Simulation summary

r²SCAN+SOC gives Ca2Sc2Si2O [I4/mmm] (remark: The undoped crystal's own electrons and holes change the coefficient by 10 μV/K or more up to 10²⁰ per cm³ at 300 K, up to 10²⁰ at 600 K and up to 10²¹ at 900 K, and the second set's often at heavier doping and lower temperature too. Those values, of which some even have their sign reversed, hang on the overlap, and on giving electrons and holes the same relaxation time. r2SCAN can close a real gap) a undoped Seebeck coefficient with scattering by density of states (300 K) of 31 μV/K, a undoped Seebeck coefficient with scattering by density of states (600 K) of 46 μV/K and a undoped Seebeck coefficient with scattering by density of states (900 K) of 42 μV/K.
r²SCAN+SOC predicts that Ba2Bi2O7 [No. 74] (remark: The undoped crystal's own electrons and holes change the coefficient by 10 μV/K or more up to 10¹⁸ per cm³ at 600 K and up to 10²⁰ at 900 K, and the second set's often at heavier doping and lower temperature too. Those values, of which some even have their sign reversed, hang on the gap, and on giving electrons and holes the same relaxation time. r2SCAN usually makes a gap too narrow. HSE06 gives these bands a gap of 1.47 eV) has a undoped Seebeck coefficient with scattering by density of states (600 K) of -513 μV/K and a undoped Seebeck coefficient with scattering by density of states (900 K) of -340 μV/K.
HSE06+SOC predicts that Ag3CuIn4Te8 [No. 81] has a undoped Seebeck coefficient with scattering by density of states (600 K) of -638 μV/K and a undoped Seebeck coefficient with scattering by density of states (900 K) of -422 μV/K.
r²SCAN+SOC predicts that Pd3V2S8 [No. 164] (remark: The undoped crystal's own electrons and holes change the coefficient by 10 μV/K or more up to 10¹⁹ per cm³ at 900 K, and the second set's often at heavier doping and lower temperature too. Those values hang on the gap, and on giving electrons and holes the same relaxation time. r2SCAN usually makes a gap too narrow. HSE06 gives these bands a gap of 1.71 eV) has a undoped Seebeck coefficient with scattering by density of states (600 K) of -710 μV/K and a undoped Seebeck coefficient with scattering by density of states (900 K) of -485 μV/K.
HSE06+SOC gives orthorhombic dicalcium stannide a undoped Seebeck coefficient with scattering by density of states (300 K) of -27 μV/K, a undoped Seebeck coefficient with scattering by density of states (600 K) of 101 μV/K and a undoped Seebeck coefficient with scattering by density of states (900 K) of 100 μV/K.
r²SCAN+SOC gives PtSeS [No. 156] (remark: The undoped crystal's own electrons and holes change the coefficient by 10 μV/K or more up to 10¹⁸ per cm³ at 300 K, up to 10¹⁹ at 600 K and up to 10²⁰ at 900 K, and the second set's often at heavier doping and lower temperature too. Those values, of which some even have their sign reversed, hang on the gap, and on giving electrons and holes the same relaxation time. r2SCAN usually makes a gap too narrow. HSE06 gives these bands a gap of 0.58 eV) a undoped Seebeck coefficient with scattering by density of states (300 K) of -215 μV/K, a undoped Seebeck coefficient with scattering by density of states (600 K) of -41 μV/K and a undoped Seebeck coefficient with scattering by density of states (900 K) of 14 μV/K.
r²SCAN+SOC predicts that K2PtAs2 [No. 63] (remark: The undoped crystal's own electrons and holes change the coefficient by 10 μV/K or more up to 10¹⁸ per cm³ at 300 K, up to 10²⁰ at 600 K and up to 10²⁰ at 900 K, and the second set's often at heavier doping and lower temperature too. Those values hang on the gap, and on giving electrons and holes the same relaxation time. r2SCAN usually makes a gap too narrow. HSE06 gives these bands a gap of 0.86 eV) has a undoped Seebeck coefficient with scattering by density of states (300 K) of 233 μV/K, a undoped Seebeck coefficient with scattering by density of states (600 K) of 198 μV/K and a undoped Seebeck coefficient with scattering by density of states (900 K) of 167 μV/K.
r²SCAN+SOC predicts that Ba3Sc2S6 [No. 139] has a undoped Seebeck coefficient with scattering by density of states (900 K) of 176 μV/K.
r²SCAN+SOC gives ordered Ga0.25Al0.75Sb [No. 215] (remark: The undoped crystal's own electrons and holes change the coefficient by 10 μV/K or more up to 10¹⁸ per cm³ at 900 K, and the second set's often at heavier doping and lower temperature too. Those values hang on the gap, and on giving electrons and holes the same relaxation time. r2SCAN usually makes a gap too narrow. HSE06 gives these bands a gap of 0.90 eV) a undoped Seebeck coefficient with scattering by density of states (300 K) of -945 μV/K, a undoped Seebeck coefficient with scattering by density of states (600 K) of -488 μV/K and a undoped Seebeck coefficient with scattering by density of states (900 K) of -325 μV/K.
HSE06+SOC gives IrP2 (iridium diphosphide) [No. 14] a undoped Seebeck coefficient with scattering by density of states (600 K) of 428 μV/K and a undoped Seebeck coefficient with scattering by density of states (900 K) of 220 μV/K.
HSE06+SOC gives Y2Cu2O2TeSe [P4mm] a undoped Seebeck coefficient with scattering by density of states (900 K) of -898 μV/K.
r²SCAN+SOC gives Sn2Sb2Te5 [No. 164] (remark: The undoped crystal's own electrons and holes change the coefficient by 10 μV/K or more up to 10¹⁹ per cm³ at 300 K, up to 10²⁰ at 600 K and up to 10²⁰ at 900 K, and the second set's often at heavier doping and lower temperature too. Those values hang on the overlap, and on giving electrons and holes the same relaxation time. r2SCAN can close a real gap. HSE06 gives these bands no gap) a undoped Seebeck coefficient with scattering by density of states (300 K) of 65 μV/K, a undoped Seebeck coefficient with scattering by density of states (600 K) of 54 μV/K and a undoped Seebeck coefficient with scattering by density of states (900 K) of 46 μV/K.
r²SCAN+SOC gives BaPd2S4 [No. 11] (remark: The undoped crystal's own electrons and holes change the coefficient by 10 μV/K or more up to 10¹⁸ per cm³ at 900 K, and the second set's often at heavier doping and lower temperature too. Those values hang on the gap, and on giving electrons and holes the same relaxation time. r2SCAN usually makes a gap too narrow. HSE06 gives these bands a gap of 1.78 eV) a undoped Seebeck coefficient with scattering by density of states (600 K) of -860 μV/K and a undoped Seebeck coefficient with scattering by density of states (900 K) of -586 μV/K.
r²SCAN+SOC gives BaPdTe [I41md] (remark: The undoped crystal's own electrons and holes change the coefficient by 10 μV/K or more up to 10¹⁸ per cm³ at 600 K and up to 10¹⁹ at 900 K, and the second set's often at heavier doping and lower temperature too. Those values hang on the gap, and on giving electrons and holes the same relaxation time. r2SCAN usually makes a gap too narrow. HSE06 gives these bands a gap of 1.08 eV) a undoped Seebeck coefficient with scattering by density of states (600 K) of -322 μV/K and a undoped Seebeck coefficient with scattering by density of states (900 K) of -100 μV/K.
HSE06+SOC predicts that In3GeO6 [No. 36] has a undoped Seebeck coefficient with scattering by density of states (300 K) of 3 μV/K, a undoped Seebeck coefficient with scattering by density of states (600 K) of 7 μV/K and a undoped Seebeck coefficient with scattering by density of states (900 K) of 12 μV/K.
HSE predicts that NdIrSi3 [I4mm] has a undoped Seebeck coefficient with scattering by density of states (300 K) of 10 μV/K, a undoped Seebeck coefficient with scattering by density of states (600 K) of 15 μV/K and a undoped Seebeck coefficient with scattering by density of states (900 K) of 18 μV/K.